First-principles data

- AsNiY in P-6m2: r2SCAN interband contribution to ε2 at 0.5 eV 26, interband contribution to ε2 at 0.75 eV 2.1, interband contribution to ε2 at 1 eV 10, interband contribution to ε2 at 1.25 eV 16, interband contribution to ε2 at 1.5 eV 16, interband contribution to ε2 at 2 eV 12
- BrF6K3Se in P4/mbm: r2SCAN energy above the convex hull 51 meV atom⁻¹, cohesive energy 3.33 eV/atom, theoretical density 3.03 g cm⁻³
- K4CuZn3F12 in Im-3m: r2SCAN energy above the convex hull 11 meV atom⁻¹, cohesive energy 3.83 eV/atom, theoretical density 4.04 g cm⁻³
- GeNa4P4Sr2 in Cc: r²SCAN+rVV10 electric field gradient Vzz at Ge 2.96 ×10²¹ V/m², asymmetry parameter of the electric field gradient at Ge 0.95, magnitude of CQ(Ge) 14.0 MHz, maximum germanium nuclear quadrupole resonance (NQR) frequency 2.16 MHz